{"formula": "Li migration in the +1 charge state along O-Si⁴⁺-O at the Si(001)/SiO2 interface under -1.5% strain (model B, around site 15, Si-O-Si angles 143° and 135°)", "xc": "PET-MAD (a learned potential)", "E_f (relative to the atom in c-Si and the same-charge host) [eV]": -1.64, "reaction energy ΔE for the diffusion step [eV]": 0.284}
{"formula": "Σ17(410) grain boundary in Cu with C in hole 1 and C in hole 2 and C in hole 3 and C for its roomy atom", "xc": "LDA (Quantum ESPRESSO, on a learned potential's structure)", "segregation energy per point defect [eV]": -1.21, "specific grain-boundary energy [J m⁻²]": -1.93}
{"formula": "sample 2 of the a-Ti0.33(Si,Ge)0.67/Si0.5Ge0.5 contact stack with As in place of Ge in the film (site 5, coordination shell of 5 Ti, 1 Ge and 1 Si)", "xc": "r²SCAN (VASP, relaxed)", "E_seg relative to the bulk [eV]": -1.14, "ΦBn shift [eV]": -0.0202, "dopant-induced volume change [Å3]": 0.935}
{"formula": "Cu Σ11(113) grain boundary", "xc": "LDA (SIESTA, on a learned potential's structure, single-ζ)", "specific resistance [fΩ m²]": 0.06027}
{"formula": "(31-40) ruthenium grain boundary (form 2) containing a monovacancy on the spacious lattice site", "xc": "PET-MAD (a learned potential)", "segregation energy per point defect [eV]": -0.31, "specific grain-boundary energy [J m⁻²]": 2.47, "grain boundary expansion [angstrom]": 0.562}
{"formula": "P-on-Si substitution with 1 Ti, 2 Ge and 2 Si neighbours at the a-Ti0.62(Si,Ge)0.38-on-Si0.5Ge0.5 contact (layer 2, site 3, sample 2)", "xc": "HSE06 + spin-orbit coupling", "E_seg relative to the bulk [eV]": -0.755, "ΦBn shift [eV]": -0.199}
{"formula": "oxygen on the (111) face of nickel subjected to -2.5% strain", "xc": "the mean of r²SCAN and BEEF-vdW", "adsorption energy ΔE_O at θ = 1/4 ML [eV]": -2.25, "incremental adsorption energy of O from 1/4 to 1/2 ML coverage [eV]": -1.09, "O adsorption energy (θ = 1/2 → 1 ML) [eV]": 0.585, "adsorption-induced work-function shift ΔΦ at θ = 1/4 ML [eV]": 0.94, "out-of-plane O vibration frequency at 1/4 monolayer [cm⁻¹]": 529, "energy to exchange the top two layers with adsorbed oxygen [eV/atom]": 0.00}
{"formula": "insertion reaction of Ga(NH2) with the H3C–SiH3 σ bond", "xc": "MP2 (Psi4)", "barrier to insertion [kJ mol⁻¹]": 170.00, "reaction energy ΔE [kJ mol⁻¹]": -38.11, "singlet–triplet splitting of the attacking species [kJ mol⁻¹]": 296.13}
{"formula": "Ga hopping along O-Sc(for Si⁴⁺)-O at a Si(110)/SiO2 interface, model C (around 2: Si-O-Si 123° and 140°) at +5.0% strain", "xc": "PET-MAD (a learned potential)", "reaction energy ΔE for the diffusion step [eV]": 0.234, "migration barrier Em [eV]": 0.264}
{"formula": "Al-on-Ge defect in atomic layer 5 (site 3, next to 1 Ge and 3 Si atoms) of the Si0.5Ge0.5/amorphous Ti0.33(Si,Ge)0.67 junction, sample 4", "xc": "r²SCAN (VASP, relaxed)", "E_seg relative to the bulk [eV]": -0.25, "ΦBn shift [eV]": 0.958, "dopant-induced volume change [Å3]": 1.51}
{"formula": "Pb hopping along Si³⁺-O-Si⁴⁺ at a Si(110)/SiO2 interface, model A (across 19: Si-O-Si 143°) at -0.1% strain", "xc": "PET-MAD (a learned potential)", "formation energy with respect to the atom in crystalline silicon [eV]": 0.1, "reaction energy ΔE for the diffusion step [eV]": 3.97}
{"formula": "a Σ3(111) grain boundary in Mo with C in hole 1, in a 3-fold cell", "xc": "r²SCAN", "segregation energy per point defect [eV]": -2.42, "specific grain-boundary energy [J m⁻²]": 1.31, "grain boundary expansion [angstrom]": 0.347, "specific resistance [fΩ m²]": 0.7812}
{"formula": "Se for Ge in the film (site 12, with 4 Ti and 2 Ge as neighbours) at a contact of amorphous Ti0.50(Si,Ge)0.50 on Si0.5Ge0.5, wide sample 7", "xc": "PET-MAD (a learned potential, unrelaxed)", "E_seg relative to the bulk [eV]": -1.99}
{"formula": "Mo Σ19(116) GB (model 2, V_Mo at the tight site)", "xc": "PET-MAD (a learned potential)", "segregation energy per point defect [eV]": -2.65, "specific grain-boundary energy [J m⁻²]": 2.07, "grain boundary expansion [angstrom]": 0.0657}
{"formula": "Ga dopant occupying Si site 2 in layer 3 of an amorphous Ti0.33(Si,Ge)0.67 contact to Si0.5Ge0.5 (1 Ge and 3 Si nearest neighbors, sample 4)", "xc": "HSE06 (VASP, unrelaxed, k points: 2)", "E_seg relative to the bulk [eV]": -0.687, "ΦBn shift [eV]": 0.591}
{"formula": "insertion reaction of Al(OH) with the H3Ge–NHSiH3 σ bond", "xc": "CCSD(T) at the basis limit", "well depth of the reactant complex [kJ mol⁻¹]": 26.72, "barrier to insertion [kJ mol⁻¹]": 39.37, "reaction energy ΔE [kJ mol⁻¹]": -189.74}
{"formula": "platinum (111) surface with adsorbed O atoms", "xc": "HSE06 (our DFT code)", "adsorption energy ΔE_O at θ = 1/4 ML [eV]": -1.10, "incremental adsorption energy of O from 1/4 to 1/2 ML coverage [eV]": -0.64, "O adsorption energy (θ = 1/2 → 1 ML) [eV]": 0.649, "adsorption-induced work-function shift ΔΦ at θ = 1/4 ML [eV]": 0.15}
{"formula": "Si jump along the N–O–Si(IV) linkage at the -0.1%-strained Si(110)–SiO2 interface (N on the Si(III) site, model A, crossing no. 1, Si–O–Si angle of 125°)", "xc": "HSE06", "reaction energy ΔE for the diffusion step [eV]": 4.14, "migration barrier Em [eV]": 4.14}
{"formula": "As for Si in plane 4 (site 4, with 4 Si as neighbours) at a contact of amorphous Ti0.50Si0.50 on Si, sample 14", "xc": "HSE06 (our DFT code, unrelaxed)", "E_seg relative to the bulk [eV]": -0.223, "ΦBn shift [eV]": -0.672}
{"formula": "C migration along Sn–O–Si²⁺ (Sn on a Si²⁺ site) at the Si(001)/SiO2 interface under +4.0% strain (model B, across bridge 12, Si–O–Si angle 142°)", "xc": "PET-MAD (a learned potential)", "formation energy with respect to the atom in crystalline silicon [eV]": 3.54, "reaction energy ΔE for the diffusion step [eV]": -0.390}
{"formula": "O/Al/Mo/Al(111)", "xc": "r²SCAN (VASP, four layers)", "adsorption energy ΔE_O at θ = 1/4 ML [eV]": -4.31, "incremental adsorption energy of O from 1/4 to 1/2 ML coverage [eV]": -4.62, "O adsorption energy (θ = 1/2 → 1 ML) [eV]": -5.41, "out-of-plane O vibration frequency at 1/4 monolayer [cm⁻¹]": 377}
{"formula": "B hopping along Si²⁺-O-Si³⁺ at a rough Si(001)/SiO2 interface (across 30: Si-O-Si 171°) at +6.0% strain", "xc": "PET-MAD (a learned potential)", "reaction energy ΔE for the diffusion step [eV]": 0.343, "migration barrier Em [eV]": 1.32}
{"formula": "Σ3(112) grain boundary of copper with solute O in interstice 1", "xc": "PET-MAD (a learned potential, grain ang: 18, relaxed ang: 13)", "segregation energy per point defect [eV]": -0.809, "specific grain-boundary energy [J m⁻²]": -0.182, "grain boundary expansion [angstrom]": 0.563}
{"formula": "a Σ19(331) grain boundary in Cu with S in hole 1, in a 3-fold cell", "xc": "r²SCAN (our DFT code, relaxing)", "segregation energy per point defect [eV]": -0.868, "specific grain-boundary energy [J m⁻²]": 0.572, "grain boundary expansion [angstrom]": 0.634, "specific resistance [fΩ m²]": 0.5326}